Computed values

LDA on r2SCAN+rVV10 geometries run on ferroelectric Pca2_1 Hf₀.₅Zr₀.₅O₂(001) film sandwiched between Ti-terminated TiN(111) electrodes under short-circuit conditions, 8 cation planes thick, ordered alloy, rock-salt TiN strained to fit the film, abrupt single-domain model, polarization counted from cubic fluorite, with 1/2 O removed and 1/2 F added for each outermost cation at its top interface, polarized toward the top interface (remark: the same calculation in HSE06 missed its lab check) finished: Φ_n (P pointing away from the interface) = 0.73 eV, Φ_n (P pointing toward the interface) = 0.64 eV, p-type Schottky barrier with polarisation pointing away from the interface = 3.27 eV, hole Schottky barrier height with polarization pointing toward the interface = 3.36 eV
RPBE on r2SCAN+rVV10 geometries run on HfN/Zn₀.₆₇Mg₀.₃₃O/HfN stack in short circuit ((0001)-oriented wurtzite film, Hf-terminated (111) electrodes), single-domain film of 8 cation layers, zigzag-chain ordering of the minority cation, NaCl-type HfN coherently strained to the film (remark: the same calculation in HSE06 missed its lab check; an interface reacted; carriers spilled into the film in r2SCAN+rVV10, so barriers and fields reflect a pinned band edge, not the interface) finished: Φ_n (P pointing away from the interface) = -0.21 eV, Φ_n (P pointing toward the interface) = -0.98 eV, p-type Schottky barrier with polarisation pointing away from the interface = 2.06 eV, hole Schottky barrier height with polarization pointing toward the interface = 2.82 eV
r2SCAN+rVV10 run on orthorhombic (Pca2_1) Hf₀.₅Zr₀.₅O₂(001) ferroelectric capacitor with W(110) electrodes at zero bias, 8 cation planes thick, ordered alloy, bcc W strained to fit the film, abrupt single-domain model, polarization counted from cubic fluorite, with Sr in place of all the outermost cations and 1 O removed for each outermost cation at its top interface, polarized away from the top interface (remark: the same calculation in HSE06 missed its lab check) finished: Φ_n (P pointing away from the interface) = 1.02 eV, Φ_n (P pointing toward the interface) = 2.08 eV, p-type Schottky barrier with polarisation pointing away from the interface = 3.60 eV, hole Schottky barrier height with polarization pointing toward the interface = 2.55 eV
PBEsol on r2SCAN+rVV10 geometries run on orthorhombic (Pca2_1) Hf₀.₅Zr₀.₅O₂(111) ferroelectric capacitor with Ru(0001) electrodes at zero bias, film 6 cation planes thick, ordered alloying, hcp Ru at the film's in-plane lattice constant, sharp monodomain, cubic fluorite reference for P, Pt monolayer substituting the top electrode's film-side first plane, polarization pointing from the top interface toward the bottom (remark: the same calculation in HSE06 missed its lab check) finished: Φ_n (P pointing away from the interface) = 2.04 eV, Φ_n (P pointing toward the interface) = 1.77 eV, p-type Schottky barrier with polarisation pointing away from the interface = 1.98 eV, hole Schottky barrier height with polarization pointing toward the interface = 2.25 eV
PBEsol on r2SCAN+rVV10 geometries run on a shorted capacitor of wurtzite ZnO (0001) between N-ended ZrN(111) electrodes, 8 cation planes thick, rock-salt ZrN strained to fit the film, abrupt single-domain model (remark: the same calculation in HSE06 missed its lab check; carriers spilled into the film in r2SCAN+rVV10, so barriers and fields reflect a pinned band edge, not the interface) finished: Φ_n (P pointing away from the interface) = 0.89 eV, Φ_n (P pointing toward the interface) = -0.28 eV, p-type Schottky barrier with polarisation pointing away from the interface = -0.18 eV, hole Schottky barrier height with polarization pointing toward the interface = 0.99 eV
r2SCAN+rVV10 run on T-phase (P4mm) PbZr₀.₅Ti₀.₅O₃ (001) layer between two grounded Ni (001) contacts, 16 cation planes thick, ending in (Zr,Ti)O2 below and PbO above, ordered alloy, fcc Ni strained to fit the film, single domain, polarized toward the top interface (remark: the same calculation in HSE06 missed its lab check) finished: Φ_n (P pointing away from the interface) = 1.52 eV, Φ_n (P pointing toward the interface) = 1.06 eV, p-type Schottky barrier with polarisation pointing away from the interface = 1.29 eV, hole Schottky barrier height with polarization pointing toward the interface = 1.75 eV
LDA on r2SCAN+rVV10 geometries run on ferroelectric Pca2_1 Hf₀.₅Zr₀.₅O₂(001) film sandwiched between Ta-terminated TaN(111) electrodes under short-circuit conditions, cation-ordered monodomain film of 10 cation layers, rocksalt TaN electrodes strained to the film lattice, sharp interfaces, P relative to cubic fluorite (remark: the same calculation in HSE06 missed its lab check; an electrode reconstructed) finished: Φ_n (P pointing away from the interface) = 0.81 eV, Φ_n (P pointing toward the interface) = 1.52 eV, p-type Schottky barrier with polarisation pointing away from the interface = 3.18 eV, hole Schottky barrier height with polarization pointing toward the interface = 2.47 eV
RPBE on r2SCAN+rVV10 geometries run on Pt(111)/Pca2_1-Hf₀.₅Zr₀.₅O₂(111)/Pt(111) junction in short circuit, 6 cation planes thick, ordered alloy, fcc Pt strained to fit the film, abrupt single-domain model, polarization counted from cubic fluorite, with La in place of all the outermost cations and 1/2 O removed for each outermost cation at its top interface, polarized away from the top interface (remark: the same calculation in HSE06 missed its lab check) finished: Φ_n (P pointing away from the interface) = 3.08 eV, Φ_n (P pointing toward the interface) = 2.10 eV, p-type Schottky barrier with polarisation pointing away from the interface = 0.96 eV, hole Schottky barrier height with polarization pointing toward the interface = 1.94 eV
RPBE on r2SCAN+rVV10 geometries run on orthorhombic (Pca2_1) HfO₂(001) ferroelectric capacitor with Mo(110) electrodes at zero bias, 8 cation planes thick, bcc Mo strained to fit the film, abrupt single-domain model, polarization counted from cubic fluorite, with 1/2 N added for each outermost cation at its top interface, polarized away from the top interface (remark: the same calculation in HSE06 missed its lab check) finished: Φ_n (P pointing away from the interface) = 1.78 eV, Φ_n (P pointing toward the interface) = 2.19 eV, p-type Schottky barrier with polarisation pointing away from the interface = 2.80 eV, hole Schottky barrier height with polarization pointing toward the interface = 2.39 eV
TASK on r2SCAN+rVV10 geometries run on a shorted capacitor of tetragonal (P4mm) PbZr0.5Ti0.5O3 (001) between Ag(001) electrodes, 16 cation planes thick, ending in (Zr,Ti)O2 below and PbO above, ordered alloy, fcc Ag strained to fit the film, single domain, polarized toward the top interface (remark: the same calculation in HSE06 missed its lab check; sensitive to the k-mesh) finished: Φ_n (P pointing away from the interface) = 2.28 eV, Φ_n (P pointing toward the interface) = 1.39 eV, p-type Schottky barrier with polarisation pointing away from the interface = 1.14 eV, hole Schottky barrier height with polarization pointing toward the interface = 2.03 eV
r2SCAN+rVV10 run on ferroelectric Pca2_1 Hf₀.₅Zr₀.₅O₂(001) film sandwiched between O-terminated RuO₂(100) electrodes under short-circuit conditions, 8 cation planes thick, ordered alloy, rutile RuO2 strained to fit the film, abrupt single-domain model, polarization counted from cubic fluorite, with 1/2 O removed for each outermost cation at its top interface, polarized away from the top interface (remark: the same calculation in HSE06 missed its lab check; sensitive to spin) finished: Φ_n (P pointing away from the interface) = 2.17 eV, Φ_n (P pointing toward the interface) = 1.80 eV, p-type Schottky barrier with polarisation pointing away from the interface = 2.42 eV, hole Schottky barrier height with polarization pointing toward the interface = 2.79 eV
spin-polarized r2SCAN+rVV10 on geometries relaxed without spin run on a shorted capacitor of tetragonal (P4mm) PbTiO3 (001) on SrO-ended SrRuO3(001) and under Al(001), 17 cation planes thick, ending in TiO2, cubic perovskite SrRuO3 and fcc Al strained to fit the film, abrupt single-domain model, polarized away from the top interface, reached by spontaneous reversal from the opposite polarity (remark: the same calculation in HSE06 missed its lab check; an electrode reconstructed; carriers spilled into the film in r2SCAN+rVV10, so barriers and fields reflect a pinned band edge, not the interface) finished: Φ_n (P pointing away from the interface) = -0.14 eV, Φ_n (P pointing toward the interface) = -0.13 eV, p-type Schottky barrier with polarisation pointing away from the interface = 2.13 eV, hole Schottky barrier height with polarization pointing toward the interface = 2.12 eV
PBEsol on r2SCAN+rVV10 geometries run on a shorted capacitor of tetragonal (P4mm) BaTiO3 (001) between Ru(0001) electrodes, 11 cation planes thick, ending in TiO2, hcp Ru strained to fit the film, abrupt single-domain model (remark: the same calculation in HSE06 missed its lab check; carriers spilled into the film in r2SCAN+rVV10, so barriers and fields reflect a pinned band edge, not the interface) finished: Φ_n (P pointing away from the interface) = -0.02 eV, Φ_n (P pointing toward the interface) = -0.28 eV, p-type Schottky barrier with polarisation pointing away from the interface = 1.81 eV, hole Schottky barrier height with polarization pointing toward the interface = 2.07 eV
r2SCAN+rVV10 run on a shorted capacitor of wurtzite Al0.86B0.14N (0001) between Si-ended NiSi2(111) electrodes, 8 cation planes thick, ordered alloy with zigzag chains of the rarer cation, fluorite-type NiSi2 strained to fit the film, abrupt single-domain model (remark: the same calculation in HSE06 missed its lab check; the electrode is strained by up to 5.8%; an electrode reconstructed) finished: Φ_n (P pointing away from the interface) = 2.11 eV, Φ_n (P pointing toward the interface) = 2.82 eV, p-type Schottky barrier with polarisation pointing away from the interface = 3.07 eV, hole Schottky barrier height with polarization pointing toward the interface = 2.37 eV
PBEsol with a finer k-mesh on r2SCAN+rVV10 geometries run on orthorhombic (Pca2_1) HfO₂(001) ferroelectric capacitor with W(110) electrodes at zero bias, film of 8 cation layers, bcc W adopting the film's in-plane lattice, abrupt interfaces, one polarization domain, polarization with cubic fluorite as the zero, top-interface outermost cations each with 1/2 O less and 1/2 N more, P oriented toward the top interface (remark: the same calculation in HSE06 missed its lab check) finished: Φ_n (P pointing away from the interface) = 1.47 eV, Φ_n (P pointing toward the interface) = 1.16 eV, p-type Schottky barrier with polarisation pointing away from the interface = 2.90 eV, hole Schottky barrier height with polarization pointing toward the interface = 3.21 eV
LDA on r2SCAN+rVV10 geometries run on TiN/AlN/TiN stack in short circuit ((0001)-oriented wurtzite film, Ti-terminated (111) electrodes), 8 cation planes thick, rock-salt TiN strained to fit the film, abrupt single-domain model, with 1/3 N added for each outermost cation at its top interface, polarized away from the top interface (remark: the same calculation in HSE06 missed its lab check) finished: Φ_n (P pointing away from the interface) = 2.66 eV, Φ_n (P pointing toward the interface) = 2.19 eV, p-type Schottky barrier with polarisation pointing away from the interface = 1.65 eV, hole Schottky barrier height with polarization pointing toward the interface = 2.12 eV
self-consistent HSE06 on r2SCAN+rVV10 geometries run on T-phase (P4mm) BaTiO₃ (001) layer between two grounded Ir (001) contacts, 17 cation planes, terminated by BaO, fcc Ir electrodes lattice-matched to the film by strain, abrupt single-domain supercell (remark: the same calculation in HSE06 missed its lab check; carriers spilled into the film in r2SCAN+rVV10, so barriers and fields reflect a pinned band edge, not the interface; a hybrid is unreliable in the metal) finished: Φ_n (P pointing away from the interface) = 0.08 eV, Φ_n (P pointing toward the interface) = 1.41 eV, p-type Schottky barrier with polarisation pointing away from the interface = 3.27 eV, hole Schottky barrier height with polarization pointing toward the interface = 1.94 eV
r2SCAN+rVV10 run on Rh(111)/Pca2_1-Hf₀.₅Zr₀.₅O₂(111)/Rh(111) junction in short circuit, 6 cation planes thick, ordered alloy, fcc Rh strained to fit the film, abrupt single-domain model, polarization counted from cubic fluorite, with 1 O added for each outermost cation at its top interface, polarized toward the top interface (remark: the same calculation in HSE06 missed its lab check) finished: Φ_n (P pointing away from the interface) = 2.18 eV, Φ_n (P pointing toward the interface) = 2.96 eV, p-type Schottky barrier with polarisation pointing away from the interface = 2.43 eV, hole Schottky barrier height with polarization pointing toward the interface = 1.64 eV
PBEsol with a finer k-mesh on r2SCAN+rVV10 geometries run on wurtzite ZnO(0001) capacitor with short-circuited Ta(110) electrodes, 8 cation planes, bcc Ta electrodes pseudomorphically strained to the film, single domain (remark: the same calculation in HSE06 missed its lab check; an electrode reconstructed; an interface reacted; a band edge is near the Fermi level in r2SCAN+rVV10, so carriers may spill into the film) finished: Φ_n (P pointing away from the interface) = -1.14 eV, Φ_n (P pointing toward the interface) = -0.55 eV, p-type Schottky barrier with polarisation pointing away from the interface = 1.84 eV, hole Schottky barrier height with polarization pointing toward the interface = 1.25 eV
LDA on r2SCAN+rVV10 geometries run on T-phase (P4mm) BaTiO₃ (001) layer between two grounded Fe (001) contacts, 16 cation planes thick, ending in TiO2 below and BaO above, bcc Fe strained to fit the film, abrupt single-domain model, polarized away from the top interface, reached by spontaneous reversal from the opposite polarity (remark: the same calculation in HSE06 missed its lab check; carriers spilled into the film in r2SCAN+rVV10, so barriers and fields reflect a pinned band edge, not the interface) finished: Φ_n (P pointing away from the interface) = -0.13 eV, Φ_n (P pointing toward the interface) = -0.18 eV, p-type Schottky barrier with polarisation pointing away from the interface = 1.91 eV, hole Schottky barrier height with polarization pointing toward the interface = 1.95 eV
RPBE on r2SCAN+rVV10 geometries run on orthorhombic (Pca2_1) Hf₀.₅Zr₀.₅O₂(001) ferroelectric capacitor with Ag(110) electrodes at zero bias, t_FE = 8 cation layers, ordered alloy, Ag (FCC) strained to match the FE, single domain, abrupt metal/FE interfaces, P = 0 for cubic fluorite (remark: the same calculation in HSE06 missed its lab check; the electrode is strained by up to 6.8%; an electrode reconstructed) finished: Φ_n (P pointing away from the interface) = 2.50 eV, Φ_n (P pointing toward the interface) = 2.02 eV, p-type Schottky barrier with polarisation pointing away from the interface = 1.69 eV, hole Schottky barrier height with polarization pointing toward the interface = 2.16 eV
RPBE on r2SCAN+rVV10 geometries run on TiN/Al₀.₆₇Sc₀.₃₃N/TiN stack in short circuit ((0001)-oriented wurtzite film, Ti-terminated (111) electrodes), 8-cation-plane film with zigzag chains of the minority cation, rock-salt TiN strained to the film lattice, abrupt single-domain model, top interface with Mo substituted for the electrode's first-plane metal, P directed away from it (remark: the same calculation in HSE06 missed its lab check; the electrode is strained by up to 5.6%; an electrode reconstructed) finished: Φ_n (P pointing away from the interface) = 0.76 eV, Φ_n (P pointing toward the interface) = 1.53 eV, p-type Schottky barrier with polarisation pointing away from the interface = 2.27 eV, hole Schottky barrier height with polarization pointing toward the interface = 1.49 eV
PBEsol with a finer k-mesh on r2SCAN+rVV10 geometries run on a shorted capacitor of polar (Pca21) ZrO2 (001) between Ti-ended TiN(111) electrodes, 8 cation planes thick, rock-salt TiN strained to fit the film, abrupt single-domain model, polarization counted from cubic fluorite, with 1/2 F added for each outermost cation at its top interface, polarized toward the top interface (remark: the same calculation in HSE06 missed its lab check) finished: Φ_n (P pointing away from the interface) = 0.73 eV, Φ_n (P pointing toward the interface) = 0.70 eV, p-type Schottky barrier with polarisation pointing away from the interface = 3.14 eV, hole Schottky barrier height with polarization pointing toward the interface = 3.17 eV
r2SCAN+rVV10 run on a shorted capacitor of wurtzite ZnO (0001) between N-ended VN(111) electrodes, 8 cation planes thick, rock-salt VN strained to fit the film, abrupt single-domain model (remark: the same calculation in HSE06 missed its lab check; an electrode reconstructed; a band edge is near the Fermi level in r2SCAN+rVV10, so carriers may spill into the film) finished: Φ_n (P pointing away from the interface) = 1.10 eV, Φ_n (P pointing toward the interface) = 0.35 eV, p-type Schottky barrier with polarisation pointing away from the interface = 0.10 eV, hole Schottky barrier height with polarization pointing toward the interface = 0.84 eV
PBEsol on r2SCAN+rVV10 geometries run on wurtzite Al₀.₆₇Sc₀.₃₃N(0001) capacitor with short-circuited Mo(110) electrodes, 8 cation planes thick, ordered alloy with zigzag chains of the rarer cation, bcc Mo strained to fit the film, abrupt single-domain model, with Sc in place of all the outermost cations at its top interface, polarized away from the top interface (remark: the same calculation in HSE06 missed its lab check; carriers spilled into the film in r2SCAN+rVV10, so barriers and fields reflect a pinned band edge, not the interface) finished: Φ_n (P pointing away from the interface) = -0.45 eV, Φ_n (P pointing toward the interface) = 1.35 eV, p-type Schottky barrier with polarisation pointing away from the interface = 3.44 eV, hole Schottky barrier height with polarization pointing toward the interface = 1.64 eV
RPBE on r2SCAN+rVV10 geometries run on T-phase (P4mm) PbTiO₃ (001) layer between two grounded Cr (001) contacts, 16 cation planes thick, ending in TiO2 below and PbO above, bcc Cr strained to fit the film, abrupt single-domain model, polarized toward the top interface (remark: the same calculation in HSE06 missed its lab check; carriers spilled into the film in r2SCAN+rVV10, so barriers and fields reflect a pinned band edge, not the interface) finished: Φ_n (P pointing away from the interface) = 0.28 eV, Φ_n (P pointing toward the interface) = -0.14 eV, p-type Schottky barrier with polarisation pointing away from the interface = 1.49 eV, hole Schottky barrier height with polarization pointing toward the interface = 1.91 eV
HSE06 band edges on the r2SCAN+rVV10 line-up run on VN/Al₀.₈₆B₀.₁₄N/VN stack in short circuit ((0001)-oriented wurtzite film, V-terminated (111) electrodes), single-domain film of 8 cation layers, zigzag-chain ordering of the minority cation, NaCl-type VN coherently strained to the film (remark: this method missed its lab check; an interface reacted; sensitive to spin) finished: Φ_n (P pointing away from the interface) = 2.28 eV, Φ_n (P pointing toward the interface) = 2.56 eV, p-type Schottky barrier with polarisation pointing away from the interface = 3.60 eV, hole Schottky barrier height with polarization pointing toward the interface = 3.32 eV
PBEsol on r2SCAN+rVV10 geometries run on shorted capacitor of polar (Pca21) Hf0.5Zr0.5O2 (001) on Ti-ended TiN(111) and under Mo(110), 8 cation planes thick, ordered alloy, rock-salt TiN and bcc Mo strained to fit the film, abrupt single-domain model, polarization counted from cubic fluorite, polarized toward the top interface (remark: the same calculation in HSE06 missed its lab check) finished: Φ_n (P pointing away from the interface) = 0.85 eV, Φ_n (P pointing toward the interface) = 1.40 eV, p-type Schottky barrier with polarisation pointing away from the interface = 3.20 eV, hole Schottky barrier height with polarization pointing toward the interface = 2.65 eV
PBEsol with a finer k-mesh on r2SCAN+rVV10 geometries run on shorted capacitor with a tetragonal BaTiO₃ (001) ferroelectric layer (P4mm) on SrRuO₃(001) with SrO termination and under Pt(001), film of 17 cation planes, TiO₂-terminated on both sides, cubic SrRuO₃ perovskite and fcc platinum adopting the film's in-plane lattice, abrupt single-domain model, polarized away from the top interface by spontaneous reversal from the opposite polarity (remark: the same calculation in HSE06 missed its lab check; sensitive to spin; a band edge is near the Fermi level in r2SCAN+rVV10, so carriers may spill into the film) finished: Φ_n (P pointing away from the interface) = 0.27 eV, Φ_n (P pointing toward the interface) = 0.04 eV, p-type Schottky barrier with polarisation pointing away from the interface = 1.56 eV, hole Schottky barrier height with polarization pointing toward the interface = 1.78 eV
r2SCAN+rVV10 run on orthorhombic (Pca2_1) Hf₀.₅Zr₀.₅O₂(001) ferroelectric capacitor with Mo(110) electrodes at zero bias, 8 cation planes, ordered alloy film, bcc Mo strained in-plane to the film, monodomain with abrupt interfaces, P from cubic fluorite, top electrode's first atomic layer swapped entirely for Ta, up-polarized (toward the top interface) (remark: the same calculation in HSE06 missed its lab check) finished: Φ_n (P pointing away from the interface) = 1.56 eV, Φ_n (P pointing toward the interface) = 1.21 eV, p-type Schottky barrier with polarisation pointing away from the interface = 3.06 eV, hole Schottky barrier height with polarization pointing toward the interface = 3.41 eV
RPBE on r2SCAN+rVV10 geometries run on short-circuited Ru(0001)/wurtzite AlN(0001)/Ru(0001) capacitor, 8 cation planes thick, hcp Ru strained to fit the film, abrupt single-domain model, with 1/3 H added for each outermost cation at its top interface, polarized toward the top interface (remark: the same calculation in HSE06 missed its lab check) finished: Φ_n (P pointing away from the interface) = 2.57 eV, Φ_n (P pointing toward the interface) = 2.70 eV, p-type Schottky barrier with polarisation pointing away from the interface = 1.77 eV, hole Schottky barrier height with polarization pointing toward the interface = 1.64 eV
RPBE on r2SCAN+rVV10 geometries run on Ir(111)/Pca2_1-Hf₀.₅Zr₀.₅O₂(111)/Ir(111) junction in short circuit, 6 cation planes thick, ordered alloy, fcc Ir strained to fit the film, abrupt single-domain model, polarization counted from cubic fluorite, with 1/2 H added for each outermost cation at its top interface, polarized toward the top interface (remark: the same calculation in HSE06 missed its lab check) finished: Φ_n (P pointing away from the interface) = 1.87 eV, Φ_n (P pointing toward the interface) = 1.80 eV, p-type Schottky barrier with polarisation pointing away from the interface = 2.27 eV, hole Schottky barrier height with polarization pointing toward the interface = 2.34 eV